Simulation summary

DFT-r2SCAN gives IrCoMg (Cmcm) a total magnetic moment per atom of 0.00 μB per atom.
DFT-r2SCAN predicts that Mn₂Pb₂O₇ (Fd3̄m) has a total magnetic moment per atom of 0.38 μB per atom.
DFT-PBEsol gives Mg₃₄ThB₇₀ (P6/m) a total magnetic moment per atom of 0.00 μB per atom.
DFT-r2SCAN predicts that NaZr2N3 (C2/m) has a total magnetic moment per atom of 0.00 μB per atom.
DFT-r2SCAN gives PdZnK₄S₄ (Pccm) a total magnetic moment per atom of 0.00 μB per atom.
r2SCAN+rVV10 gives SnVO4 (Cmmm) a total magnetic moment per atom of 0.17 μB per atom.
DFT-r2SCAN gives Sn₂InPt₆Ni₃Sb₆ (P6̄2m) a total magnetic moment per atom of 0.00 μB per atom.
DFT-r2SCAN predicts that Ga₂CdCaBaGeO₈ (P3) has a total magnetic moment per atom of 0.00 μB per atom.
DFT-r2SCAN gives ordered W₂Ge₀.₅Si₂.₅ (Pmma) a total magnetic moment per atom of 0.00 μB per atom.
DFT-r2SCAN gives Ca₉Sb₂B₃O₉As (P6₃/mcm) a total magnetic moment per atom of 0.00 μB per atom.
r2SCAN+rVV10 predicts that SnSc₂O₂ (I4/mmm) has a total magnetic moment per atom of 0.00 μB per atom.
r2SCAN+rVV10 predicts that Cu₂NaSbSe₄ (I4̄2m) has a total magnetic moment per atom of 0.00 μB per atom.